Computed values

According to transition-state theory with Eckart tunneling on CCSD(T)//ωB97X-D3(BJ), the gas-phase silylation Zn(C2H5)2 + SiH4 → Zn(C2H5)(SiH3) + C2H6 (remark: not checked against measurements; its basis overbinds saddles with such heavy atoms, so the barrier is probably too low) has a log10 of the rate constant in cm³ molecule⁻¹ s⁻¹ (100 °C, high-pressure limit) of -35.8, a log10 of the rate constant in cm³ molecule⁻¹ s⁻¹ (200 °C, high-pressure limit) of -31.1, a log10 of the rate constant in cm³ molecule⁻¹ s⁻¹ (300 °C, high-pressure limit) of -27.9 and a log10 of the rate constant in cm³ molecule⁻¹ s⁻¹ (400 °C, high-pressure limit) of -25.6. According to r2SCAN+rVV10, a 5-layer stack of MoS2 in AbA BcB CbC BaB AbA stacking (bottom-up stacking notation, uppercase anions) (remark: not checked against measurements) has a mean electrostatic potential at layer 2's atoms minus layer 1's (from the bottom) of -47.4 mV, an electron transfer upward from layer 1 to layer 2 of 1.69 ×10¹² cm⁻², a mean electrostatic potential at layer 3's atoms minus layer 2's (from the bottom) of -0.7 mV, an electron transfer upward from layer 2 to layer 3 of -0.05 ×10¹² cm⁻², a mean electrostatic potential at layer 4's atoms minus layer 3's (from the bottom) of -56.0 mV and an electron transfer upward from layer 3 to layer 4 of 1.78 ×10¹² cm⁻².